Task: estimate the r2SCAN result for oxygen interstitial in an tungsten(110)/amorphous Al₂O₃/tungsten(110) stack (3.5 Å inside the electrode from interface 1, 8.8×10¹³ per cm²) (remark: one site in one model).
Answer: length of the O atom's shortest bond, to W 1.95 Å